Calculated properties

1. Ni-Ag-Al compound NiAg7Al8 (Pm-3m): r²SCAN (remark: doubtful: the cell and its end members may not have kept one structure) mixing energy relative to NiAl and AgAl in the Pm-3m structure 7.172 meV atom⁻¹